Ba$_{2}$O$_{6}$SnTi in #123, (001) plane strained biaxially by +1% / GGA-PBEsol / E(ε) − E(0) 2.534 meV/atom / mean in-plane stress σ$_{∥}$ (positive = tensile) 3.109 GPa
ordered W$_{0.75}$Mo$_{0.25}$S$_{1.5}$Se$_{0.5}$ in #44 / PBE+D3(BJ) / formation enthalpy -0.86 eV/atom
rock-salt CaS in #225, external pressure of 0.5 GPa / HSE06+D3(BJ) / calculated minimum direct band gap 4.346 eV [measured: CaS (NaCl structure, Fm-3m) at ambient pressure: smallest direct gap = 5.34 eV (2 K, at X)]
AlIn$_{2}$Sb$_{3}$ in #156 / GGA-PBE / average volume per atom 34.7 Å^3/atom